Calculated properties

ordered MoS0.5Se1.5 [Cm], ultrathin sheet, 3 monolayers
functional: LDA
hole effective mass mh* harmonically averaged over directions: 0.956 m₀